crystal  space group  theory  result
Hf2O3Se  P2_1/m  r2SCAN+rVV10  density 9.41 g cm⁻³; energy relative to the most stable decomposition products 71 meV atom⁻¹; cohesive energy per atom 7.32 eV per atom
ScSbF6  P21  r2SCAN+rVV10  density 4.56 g cm⁻³; energy relative to the most stable decomposition products 55 meV atom⁻¹; cohesive energy per atom 4.88 eV per atom
Co5Si3  Cmmm  r²SCAN  density 7.57 g cm⁻³; cohesive energy per atom 5.04 eV per atom; D(EF) 0.44 per eV per atom
Ir2WO7  P-1  r2SCAN+rVV10  density 10.38 g cm⁻³; energy relative to the most stable decomposition products 78 meV atom⁻¹; cohesive energy per atom 5.80 eV per atom; D(EF) 0.32 per eV per atom
GeRuO4  P-42_1m  r²SCAN  density 6.61 g cm⁻³; energy relative to the most stable decomposition products 4 meV atom⁻¹; cohesive energy per atom 5.09 eV per atom
ThZr5Ni2  P2_1/m  r²SCAN  density 7.99 g cm⁻³; energy relative to the most stable decomposition products 31 meV atom⁻¹; cohesive energy per atom 5.66 eV per atom; D(EF) 1.00 per eV per atom
Zr2Ta2Mn3  I4/mmm  r²SCAN  density 9.77 g cm⁻³; energy relative to the most stable decomposition products 115 meV atom⁻¹; cohesive energy per atom 5.28 eV per atom; D(EF) 0.73 per eV per atom
Pd2AuGaO5  Pm  r²SCAN  density 8.35 g cm⁻³; energy relative to the most stable decomposition products 72 meV atom⁻¹; cohesive energy per atom 4.01 eV per atom; D(EF) 0.10 per eV per atom
AcPtBi  Pnma  r²SCAN  density 12.17 g cm⁻³; energy relative to the most stable decomposition products 7 meV atom⁻¹; cohesive energy per atom 4.89 eV per atom; D(EF) 0.12 per eV per atom
PtOF2  Cmc2_1  r²SCAN  density 8.50 g cm⁻³; energy relative to the most stable decomposition products 0 meV atom⁻¹; cohesive energy per atom 3.70 eV per atom
Ba2Fe3O6(O2)  C2  r2SCAN+U  density 3.90 g cm⁻³; energy relative to the most stable decomposition products 56 meV atom⁻¹
Au2(O2)F6  P-1  r²SCAN  density 5.98 g cm⁻³; energy relative to the most stable decomposition products 2 meV atom⁻¹; cohesive energy per atom 2.71 eV per atom
SiTeSe  C2/c  r2SCAN+rVV10  density 4.35 g cm⁻³; energy relative to the most stable decomposition products 4 meV atom⁻¹; cohesive energy per atom 3.63 eV per atom
Pd7Pt6Cu19  Fm-3m  r²SCAN  density 12.46 g cm⁻³; cohesive energy per atom 4.41 eV per atom; D(EF) 0.329 per eV per atom
TiSiOF6  P2_1/c  r2SCAN+rVV10  density 3.01 g cm⁻³; energy relative to the most stable decomposition products 13 meV atom⁻¹; cohesive energy per atom 5.47 eV per atom
Nb7Fe4Ge2  C2/m  r²SCAN  density 8.51 g cm⁻³; energy relative to the most stable decomposition products 50 meV atom⁻¹; cohesive energy per atom 5.70 eV per atom; D(EF) 0.60 per eV per atom
Sr2Th4H13  Pmmm  r²SCAN  density 7.29 g cm⁻³; energy relative to the most stable decomposition products 3 meV atom⁻¹; cohesive energy per atom 3.63 eV per atom; D(EF) 0.20 per eV per atom
InPaO4  C2/c  r²SCAN  density 8.81 g cm⁻³; energy relative to the most stable decomposition products 3 meV atom⁻¹; cohesive energy per atom 6.37 eV per atom
Nb2O3  P4  r²SCAN  density 6.38 g cm⁻³; cohesive energy per atom 6.78 eV per atom; D(EF) 0.276 per eV per atom
B2PS  P-3m1  r2SCAN+rVV10  density 2.75 g cm⁻³; energy relative to the most stable decomposition products 73 meV atom⁻¹; cohesive energy per atom 5.23 eV per atom
CuNiO2  C2/m  r2SCAN+U  density 6.85 g cm⁻³; energy relative to the most stable decomposition products 99 meV atom⁻¹; D(EF) 0.10 per eV per atom
Fe3Pd2Pt  Cmmm  r²SCAN  density 11.55 g cm⁻³; energy relative to the most stable decomposition products 9 meV atom⁻¹; cohesive energy per atom 4.84 eV per atom; D(EF) 0.61 per eV per atom
Cd2CoO4  Fd-3m  r2SCAN+U  density 6.52 g cm⁻³; energy relative to the most stable decomposition products 149 meV atom⁻¹
Cs2BaTiSe5  P2_12_12_1  rev-vdW-DF2  density 4.93 g cm⁻³; energy relative to the most stable decomposition products 14 meV atom⁻¹